r2SCAN gives Cl<sub>2</sub>Zn (space group Pna2<sub>1</sub>) a volumetric mass density of 2.92 g/cm³, an E<sub>hull</sub> (compound itself excluded from the hull) of -746 meV/atom and an atomisation energy per atom of 2.74 eV/atom. As measured, it has a density of 2.98 g/cm³ (δ, calculated from lattice parameters). As measured, Cl2Zn (phase not stated) has a cohesive energy of 2.73 eV per atom (heats of formation). r²SCAN+rVV10 gives Cl<sub>6</sub>I<sub>2</sub>LiNb (space group P2/m) a min. optical phonon freq. (Γ point) of 22 1/cm and a highest optical phonon frequency for q → 0 including the nonanalytic term of 400 1/cm. r²SCAN, averaged at 300 K gives Ca<sub>2</sub>I<sub>7</sub>In<sub>3</sub> (space group Immm) a ⟨m<sub>h</sub>*⟩ of 0.60 m_e. r2SCAN predicts that O<sub>2</sub>Se (space group Pmc2<sub>1</sub>) has a volumetric mass density of 3.72 g/cm³, an E<sub>hull</sub> (compound itself excluded from the hull) of 42 meV/atom and an atomisation energy per atom of 3.40 eV/atom. In experiments on O2Se (downeyite, P42/mbc), the density is 4.161 g/cm³ (X-ray). PBE gives Ag<sub>3</sub>Na<sub>2</sub>Pd (space group R-3m) a magnetic moment per atom of 0.00 μB per atom. LDA gives LiAlP2S6 (space group R3) an inverse absorption coefficient α⁻¹ at 30.4 nm from time-dependent density functional theory of 304.1 nm, an inverse absorption coefficient α⁻¹ at 58.4 nm from time-dependent density functional theory of 17.9 nm, a TD-DFT reflectivity R at λ = 30.4 nm of 0.27 %, a TD-DFT reflectivity R at λ = 58.4 nm of 11.8 % and an absorption length ratio L<sub>abs</sub>(30.4 nm)/L<sub>abs</sub>(58.4 nm) of 17.0. r2SCAN gives LiCa2BC2 (space group P4/mbm) a magnetic moment per atom of 0.01 μB per atom. PBEsol gives AlCuMg (space group Imma) a volume per atom of 15.5 Å3/atom. HSE06 predicts that Bi<sub>2</sub>S<sub>2</sub>Se (space group P3m1) has a theoretical bandgap of 1.35 eV. r²SCAN+rVV10 predicts that cotunnite-type SnCl2 (space group Pnma) has an E<sub>hull</sub> (compound itself excluded from the hull) of 6 meV/atom. HSE06 predicts that K<sub>2</sub>Mg<sub>2</sub>O<sub>6</sub>Te (space group C2/m) has a theoretical bandgap of 4.96 eV. r2SCAN predicts that H<sub>3</sub>IrLi<sub>4</sub> (space group P-6m2) has a theoretical bandgap of 0.00 eV. r2SCAN predicts that Lu(BF4)F2 (space group P-4m2) has a magnetic moment per atom of 0.00 μB per atom. a symmetry test for polarity (on r²SCAN+rVV10's structure) predicts that CaCl<sub>3</sub>Tl (space group Pnma) has a theoretical polarization switching field of 0.0 MV/cm. r2SCAN predicts that In<sub>4</sub>LiPt<sub>4</sub> (space group R-3m) has a volume per atom of 18.2 Å3/atom. r2SCAN predicts that Sc4B3C (space group R-3m) has an E<sub>f</sub> of -0.69 eV/atom. r²SCAN+rVV10 gives C<sub>3</sub>KSbZn (space group P-3m1) a volume per atom of 18.4 Å3/atom. r²SCAN+rVV10 predicts that Si<sub>3</sub>Ta<sub>2</sub>Te (space group Cmcm) has an E<sub>f</sub> of -0.36 eV/atom. r2SCAN predicts that BeSiSr (space group P6<sub>3</sub>/mmc) has a volume per atom of 21.6 Å3/atom. r²SCAN+rVV10 predicts that PbZnF6 (space group R-3) has a volumetric mass density of 6.07 g/cm³, an E<sub>hull</sub> (compound itself excluded from the hull) of -22 meV/atom and an atomisation energy per atom of 3.58 eV/atom. r²SCAN+rVV10 predicts that Mo<sub>3</sub>O<sub>9</sub>·H<sub>2</sub>O (space group Cm) (remark: without LO-TO splitting) has a top zone-centre optical mode of 3734 1/cm. r2SCAN predicts that half-Heusler RhSbTh has a bulk modulus B of 120 GPa. r²SCAN+rVV10 predicts that cubic antiperovskite BiNSr<sub>3</sub> has a magnetic moment per atom of 0.00 μB per atom. r²SCAN+rVV10 gives β-HgI<sub>2</sub>O<sub>6</sub> a magnetic moment per atom of 0.00 μB per atom. r²SCAN+rVV10 gives AsKS<sub>2</sub> (space group Cc) a theoretical bandgap of 2.62 eV. HSE06+D3 gives BiBrTe (space group P3m1) a theoretical direct gap E<sub>g</sub>^dir of 1.59 eV, a volumetric mass density of 7.00 g/cm³ and an E<sub>hull</sub> (compound itself excluded from the hull) of -20 meV/atom. Experimentally, it has a smallest direct gap of 0.5 eV (295 K, absorption edge) and a density of 6.65 g/cm³. r2SCAN predicts that As<sub>2</sub>Mn<sub>3</sub> (space group Pn-3m) has an E<sub>f</sub> of -0.33 eV/atom. r2SCAN gives pseudobrookite-type MgO<sub>5</sub>Ti<sub>2</sub> an ε<sub>∞</sub> (r2SCAN) of 4.70. HSE06 gives 3C-CSi a magnetic moment per atom of 0.00 μB per atom. r2SCAN predicts that CaLi<sub>2</sub>Na<sub>2</sub>P<sub>2</sub> (space group R-3m) has a volumetric mass density of 1.97 g/cm³, an E<sub>hull</sub> (compound itself excluded from the hull) of 26 meV/atom and an atomisation energy per atom of 2.84 eV/atom. r2SCAN gives Ge<sub>3</sub>Li<sub>2</sub>Mg (space group P2/m) an α<sub>sol</sub> (flat surface) of 24 %, a plasmonic figure of merit −ε′/ε″ at 300 nm of 0.52, a reflectance R at λ = 300 nm of 51 %, a visible light transmission (VLT) at 10 nm film thickness of 21 % and an absolute reflectance anisotropy between polarizations at 300 nm of 31 points. r2SCAN gives PRuTa (space group F-43m) a magnetic moment per atom of 0.00 μB per atom.